Calculated properties

- BaHfP2 (space group R-3m): PBEsol elastic Debye temperature θD 302.3 K
- MgAl2Te4 (space group Ama2): PBEsol elastic Debye temperature θD 189.9 K
- Ag2CaI4 (space group C2/m): PBEsol elastic Debye temperature θD 101.3 K
- Sr3NbN3 (space group Cmcm, #63): r²SCAN elastic Debye temperature θD 351.2 K
- Ga4NP2As (space group Pm, #6): PBEsol elastic Debye temperature θD 413.2 K
- Ge3Se (space group Cmcm): r²SCAN elastic Debye temperature θD 204.6 K
- PbZn2O3 (space group Immm), on the lattice of BaZn2O3: HSE06 elastic Debye temperature θD 315.4 K
- Mg3STe2 (space group Imm2, #44): vdW-DF2 elastic Debye temperature θD 238.5 K
- BaZn2O3 (space group Immm, #71): HSE06 elastic Debye temperature θD 410.4 K
- YZnIn (space group P63/mmc, #194): PET-MAD-S 1.6 (machine-learned potential) elastic Debye temperature θD 315.7 K
- Ca2MgRu2 (space group Immm, #71): HSE06 elastic Debye temperature θD 319.1 K
- Sc2HfIn (space group P4/mmm, #123): HSE12s elastic Debye temperature θD 295.2 K
- Ca3SeTe2 (space group P-3m1, #164): AM05 elastic Debye temperature θD 270.0 K
- La2YBiO4Te2 (space group Amm2, #38): PBEsol elastic Debye temperature θD 268.4 K
- La2NiSb (space group Pnma): r²SCAN elastic Debye temperature θD 220.2 K
- La2AlSi2 (space group Immm): PBEsol elastic Debye temperature θD 352.5 K